Simulation summary

Calculations on triclinic SrCo2(PO4)2(001) surface in P-1, No. 2 (Co-terminated, with O beneath) with r2SCAN+U yield an outward relaxation of surface Co atoms relative to the slab center of -0.28 Å.
Calculations on a random alloy of HfxSc1−xB2 (x = 0.5) in P6/mmm, No. 191 with r2SCAN yield an avg. NN spacing (Hf–B) of 2.52 Å and an avg. NN spacing (Sc–B) of 2.52 Å.